DFT results

MnRuPt4Al2 in R-3m
functional: r2SCAN
calculated E$_{g}$: 0.00 eV

Li$_{2}$HSeCl in Imma, #74
functional: PBE0
calculated E$_{g}$: 4.98 eV

Ga$_{2}$B$_{3}$N$_{3}$As$_{2}$ in Cm, #8
functional: PBE0@PBE
calculated E$_{g}$: 1.86 eV

Tl$_{2}$Na$_{3}$Ag$_{3}$Se$_{4}$ in Cm, #8, on the lattice of K2Na3Ag3Se4
functional: HSE06@PBE
calculated E$_{g}$: 1.71 eV